Simulation summary

TiSi in Cmmm, (010) surface, 4.1 Å film by DFT (r2SCAN) → electronic DOS in a window of about ±0.2 eV centered on the Fermi energy 0.398 states/eV per atom
4H-Ag in P63/mmc by WC → electronic DOS in a window of about ±0.2 eV centered on the Fermi energy 0.280 states/eV per atom, average band velocity magnitude at EF 13.53 10⁵ m/s
fcc Ni, (001) face, d_slab = 13.9 Å by DFT-PBEsol → electronic DOS in a window of about ±0.2 eV centered on the Fermi energy 1.689 states/eV per atom, degree of spin polarisation around EF -79.84 %, maximum atom-resolved spin moment 0.708 Bohr magnetons
PtSeTe in P3m1 by DFT-PBEsol → electronic DOS in a window of about ±0.2 eV centered on the Fermi energy 0.342 states/eV per atom
PtAuSn8 in C222, (100) surface, 12.9 Å film by optB86b-vdW (remark: doubtful: the cells may differ in a second way, such as a distortion that only some of them made, so their differences needn't come from the stated change) → electronic DOS in a window of about ±0.2 eV centered on the Fermi energy 0.458 states/eV per atom
FeSb2, (010) film, approximately 10 Å thick, with Sn on the outermost Sb sites by revPBE → electronic DOS in a window of about ±0.2 eV centered on the Fermi energy 0.851 states/eV per atom, degree of spin polarisation around EF -37.09 %, maximum atom-resolved spin moment 2.218 Bohr magnetons
TiSi2, (001) film, approximately 8 Å thick, with Nb on the outermost Ti sites by DFT-PBE → electronic DOS in a window of about ±0.2 eV centered on the Fermi energy 0.771 states/eV per atom
α-WSi2, (100) face, d_slab = 8.1 Å by DFT-PBE → electronic DOS in a window of about ±0.2 eV centered on the Fermi energy 0.582 states/eV per atom
Ta2Nb3WC6 in C2/m, (100) face, d_slab = 14.1 Å by DFT-PBE → electronic DOS in a window of about ±0.2 eV centered on the Fermi energy 0.379 states/eV per atom
rock-salt HfC, (001) face, d_slab = 18.4 Å by DFT-PBE → electronic DOS in a window of about ±0.2 eV centered on the Fermi energy 0.122 states/eV per atom
ZrTiTe4 in P2/m, sheet, 1 layer by PBE+D3(BJ) (remark: doubtful: the k-mesh, or the interpolation on it, may be too coarse) → electronic DOS in a window of about ±0.2 eV centered on the Fermi energy 0.342 states/eV per atom
CuAu-type MgIn, (110) face, d_slab = 9.1 Å by DFT-PBEsol (remark: doubtful: the k-mesh, or the interpolation on it, may be too coarse) → electronic DOS in a window of about ±0.2 eV centered on the Fermi energy 0.529 states/eV per atom
WPt3 in I4/mmm, (100) face, d_slab = 7.8 Å by DFT-PBEsol → electronic DOS in a window of about ±0.2 eV centered on the Fermi energy 0.639 states/eV per atom
FeCo2Si6 in P-3m1, (10-10) face, d_slab = 13.0 Å by WC (remark: doubtful) → electronic DOS in a window of about ±0.2 eV centered on the Fermi energy 0.598 states/eV per atom
VReSi4, (100) film, about 8 Å thick ({001} on the underlying tetragonal axes), with Ge for the outermost Si by DFT-PBEsol → electronic DOS in a window of about ±0.2 eV centered on the Fermi energy 0.759 states/eV per atom
rutile VO2, (001) face, d_slab = 6.8 Å by DFT-PBEsol → electronic DOS in a window of about ±0.2 eV centered on the Fermi energy 0.627 states/eV per atom
CrMnAlSb in P21 by DFT-PBE → electronic DOS in a window of about ±0.2 eV centered on the Fermi energy 0.719 states/eV per atom, degree of spin polarisation around EF 2.81 %, maximum atom-resolved spin moment 2.075 Bohr magnetons
RuNiAl2 in P4/mmm, (110) face, d_slab = 10.5 Å by DFT (r2SCAN) → electronic DOS in a window of about ±0.2 eV centered on the Fermi energy 0.474 states/eV per atom
Ce2Cu3Zn in Cm by r2SCAN+D3(BJ) → electronic DOS in a window of about ±0.2 eV centered on the Fermi energy 1.102 states/eV per atom
TaMoS4 in Cm by rev-vdW-DF2 → electronic DOS in a window of about ±0.2 eV centered on the Fermi energy 0.450 states/eV per atom
LiAg in P63/mmc, (10-10) face, d_slab = 7.6 Å by DFT-PBE → electronic DOS in a window of about ±0.2 eV centered on the Fermi energy 0.316 states/eV per atom
KCoMnAs2 in I-4m2 by DFT-PBEsol → electronic DOS in a window of about ±0.2 eV centered on the Fermi energy 0.383 states/eV per atom, degree of spin polarisation around EF -29.77 %, maximum atom-resolved spin moment 2.058 Bohr magnetons
GaSbTe3 in R3m by DFT (LDA) → electronic DOS in a window of about ±0.2 eV centered on the Fermi energy 0.341 states/eV per atom
Nb6AsP5 in Imm2, (010) surface, 10.1 Å film by DFT-PBEsol → electronic DOS in a window of about ±0.2 eV centered on the Fermi energy 0.531 states/eV per atom
Cr in Im-3m, (001) face, d_slab = 4.2 Å by DFT-PBEsol (remark: doubtful) → electronic DOS in a window of about ±0.2 eV centered on the Fermi energy 1.254 states/eV per atom, degree of spin polarisation around EF 28.79 %, maximum atom-resolved spin moment 2.154 Bohr magnetons
Cu3Au-type VIr3 by revPBE → electronic DOS in a window of about ±0.2 eV centered on the Fermi energy 0.550 states/eV per atom, average band velocity magnitude at EF 4.701 10⁵ m/s
TaPtS3Se in Pm by DFT (LDA) → electronic DOS in a window of about ±0.2 eV centered on the Fermi energy 0.556 states/eV per atom
PtPdSi2 in Pmc21 by DFT-PBE → electronic DOS in a window of about ±0.2 eV centered on the Fermi energy 0.249 states/eV per atom
CoNiSi4 in R-3m by DFT-PBEsol → electronic DOS in a window of about ±0.2 eV centered on the Fermi energy 0.179 states/eV per atom
ThB6 in Pm-3m, (311) face, d_slab = 4.9 Å by r2SCAN+D4 → electronic DOS in a window of about ±0.2 eV centered on the Fermi energy 0.247 states/eV per atom
NbNiAl2 in I-4m2, (100) face, d_slab = 7.5 Å by DFT-PBEsol → electronic DOS in a window of about ±0.2 eV centered on the Fermi energy 0.894 states/eV per atom
alpha-Sr2VO4, (001) face, d_slab = 19.1 Å by DFT-PBEsol → electronic DOS in a window of about ±0.2 eV centered on the Fermi energy 0.358 states/eV per atom, degree of spin polarisation around EF 83.99 %, maximum atom-resolved spin moment 0.700 Bohr magnetons